{"compound": "gold", "space_group": "Fm-3m, #225", "method": "LDA", "remark": "doubtful", "density of states within about 0.4 eV of the Fermi level [states/eV per atom]": 0.258}
{"compound": "CaAu5", "space_group": "F-43m", "system": "neutral O interstitial, 24-atom cell", "method": "r²SCAN", "density of states within about 0.4 eV of the Fermi level [states/eV per atom]": 0.256}